Computed values

monoclinic ordered Ga0.125Al0.875N (Cm), point defect Nb_Al, ordered alloy, Wyckoff position 4b, coordinated by 4 N at an average distance of 1.89 Å by DD-RSH-CAM → shortest Nb–N bond length, q = -1 2.08 Å, niobium displacement from the lattice site in the -1 charge state 0.18 Å